Calculated properties

θ-aluminum oxide (C2/m, no. 12), complex formed by a Mg atom occupying an Al lattice site and a H interstitial defect (Mg_Al–H_i), charge -1, spin 1/2, on the Al site with 6 O at a mean 1.93 Å, about C1 symmetry, nucleus: O with 3 Al at 1.76 to 1.82 Å, 2.52 Å from the atom with the most spin
functional: DD-PBE0 on HSE06 geometries
remark: this charge is never the stable one
¹⁷O isotropic hyperfine coupling constant: -39.2 MHz
¹⁷O anisotropic HFCC A_aniso (A∥ = A_iso + 2A_aniso): -6.81 MHz
¹⁷O quadrupolar coupling constant C_Q: 3.53 MHz
Voronoi atomic spin population ρ: 0.041 electrons

a-InGaZnO (In:Ga:Zn = 3:1:1), In atom (bonded to 5 O; 2.62 Å from the defect) at interstitial H (charge -1; as a hydroxyl; nearest metals Zn at 2.5 Å, In at 2.6 Å, In at 2.6 Å, Ga at 2.6 Å and In at 2.9 Å)
functional: r²SCAN
remark: not checked against measurements; a learned potential made the glass; metals trap two of the electrons, and in HSE06 such forms are almost never as stable as charge +1; includes a lasting rearrangement of the glass; without the cell's charged background, about 0.2 eV higher per unit of positive charge; with the core hole its sign may differ
initial-state In 1s binding energy relative to the average for indium in the defect-free film: 0.26 eV
initial-state ΔBE(In 1s) vs. the same atom without the defect: 0.02 eV

bare α-quartz SiO2(0001) reconstructed into surface Si–O–Si bridges, etch step (*O)2SiF2 + HCl(g) → (*O)SiClF2 + *OH (HCl breaking the Si-O back bond; once the site has reacted with 2 HF), 1.44 nm² cell
functional: HSE06-D3(BJ)//r2SCAN+rVV10 with a CCSD(T) cluster correction
remark: not checked against measurements
ΔE_ads prior to reaction (< 0 when bound): -0.23 eV
ΔE (separated reactants → product): 0.34 eV

near-surface O diffusion into the Si-terminated NbSi2(10-12) slab, 1.0 O atoms/nm², from its most stable site on the surface to that up to 2.15 Å deep
functional: rev-vdW-DF2 + harmonic transition-state theory
remark: not checked against measurements; the saddle leads to a state with a displaced host atom
log₁₀[k(200 °C)/s⁻¹]: -11.1
log₁₀[k(300 °C)/s⁻¹]: -7.0
log₁₀[k(400 °C)/s⁻¹]: -4.0

SiH2Cl2(a) → SiHCl2(a) + H(a) on Si-terminated Mo3Si(110) predosed to a coverage of 14.8 F atoms/nm², 1.35 nm² cell
functional: harmonic transition-state theory on rev-vdW-DF2
remark: this method missed its lab check on clean surfaces' barriers; the surface itself rearranges; the layer rearranges into a higher form than its reference, and a lower one may exist; the layer rearranges into a lower form than its reference; the layer has a lower arrangement that the search missed; counts from the reactant's rearranged layer; may include a further rebuilding of the surface
300 °C reverse rate constant per site at unit coverages, log10(k/s⁻¹): -0.7

beta-silicon nitride, complex formed by an Al atom occupying a Si lattice site and a Ti atom occupying a Si lattice site (AlSi–TiSi), charge 0, spin 1/2, about C1 symmetry, nucleus: Si with 4 N at 1.72 to 1.77 Å, 1.77 Å from the atom with the most spin, the lower in isotropic coupling's size of 2 such
functional: HSE
remark: the isotropic part lacks core polarization
weakest principal silicon-29 hyperfine coupling: 24.5 MHz
median-magnitude eigenvalue of A(²⁹Si): 24.6 MHz
²⁹Si A-tensor eigenvalue of greatest magnitude: 25.2 MHz

vapor-phase conversion of HfF4 to Hf(CH3C(O)O)F3 by protonolysis with CH3C(O)OH (byproduct HF)
functional: CCSD(T)//ωB97X-D3(BJ)
remark: the same calculation in ωB97M-V missed its lab check on transition metals' reaction enthalpies
enthalpy of reaction at 298 K: -11.1 kJ mol⁻¹

aqueous conversion of [Sr(SO4)(OH)(H2O)5]⁻ (capped trigonal prismatic, singlet, ligand bound by 1 sulfuryl O) to [Sr(SO4)(OH)(H2O)3]⁻ (trigonal prismatic, singlet, ligand bound by 2 sulfuryl O), balanced by liquid water; ligand, in any protonation state: sulfate
functional: r2SCAN-D4/SMD//B3LYP-D4 with no outer waters
remark: not checked against measurements
standard Gibbs energy change at 25 °C: 12.5 kJ mol⁻¹

ruthenium (P63/mmc, no. 194), ordered alloy with Pd on 1 of 16 Ru sites, neutral Ru15Pd cell of symmetry P-6m2, in tension along [0001], other stresses relaxed
functional: r²SCAN
remark: not checked against measurements; run without spin, though a magnetic state lies lower at the highest stress; earlier instabilities weren't tested; the pure host has one before its peak
ideal strength in tension (first peak of the true stress vs. strain curve): 35.7 GPa
critical engineering strain ε_c at peak tensile stress: 12.5 %
change in ideal tensile strength relative to the pure host: -21.5 %

SiHCl3(ads) on Si-terminated t-WSi2(112) (O precoverage = 12.9 nm⁻²), 1.24 nm² cell
functional: rev-vdW-DF2
remark: the surface itself rearranges; may include a further rebuilding of the surface
total net Bader charge summed over the adsorbate atoms: 0.03 e
change in surface work function after adsorption: -0.30 eV
wavenumber of the stiffest harmonic adsorbate mode: 2255 cm^-1

bare InAs(110), surface As atom (bonded to 3 In, and to Si of the adsorbate; 0.3 Å below the adsorbate-free surface's top heavy atom) beside the adsorbed product of the step SiMe3(NMe2) → SiMe3* + NMe2*, coverage 0.64 per nm²
functional: HSE06 ΔSCF on r2SCAN+rVV10 geometries
remark: its lab check passed, but had no case like this; its calibration, in a metal, may not carry over; the product may have lower forms
As 3d5/2 binding energy (referenced to the vacuum level of the adsorbate-free surface, calibrated to one measured line): 45.59 eV

Ni substituted for Cu at the (211) twin boundary of θ-phase CuAl2, substituting for Cu 0.7 Å from the boundary plane, one solute atom per 0.74 nm²
functional: r²SCAN
remark: not checked against measurements
segregation energy E_seg (zero: solute substituting in bulk CuAl2, negative: bound): 0.18 eV

germanium-doped GaSb (F-43m) with a dopant concentration of 2.7×10²⁰ atoms/cm³ (1.56% of the antimony replaced), periodic array of neutral dopants, at the undoped r2SCAN+rVV10 lattice, no spin-orbit coupling
functional: r²SCAN
remark: the same calculation in HSE06 missed its lab check
blue shift of the absorption edge: 0.287 eV
optical effective mass of the valence-band holes: 0.306 mₑ
unscreened Drude plasma energy: 1.11 eV

WC (P-6m2), Ir on W's site
functional: PBEsol on r2SCAN geometries
remark: not checked against measurements
heat of solution of iridium (references: bulk Ir and bulk W): 1.90 eV

reaction CH* → C* + H* on Si-terminated HfSi(210) (axes b < c < a)
functional: optB88-vdW//rev-vdW-DF2
remark: not checked against measurements; the surface itself rearranges
ΔE of reaction with adsorbates at infinite separation: 0.75 eV

Ruddlesden-Popper form of Sr4Ti3O10, (001) film clamped to the lattice of LaNiO3, space group Cmce
functional: HSE06 on r2SCAN+rVV10 geometries
remark: not checked against measurements; the Ruddlesden-Popper cell can't hold tilts that may lower it
calculated VBM–CBM gap: 3.63 eV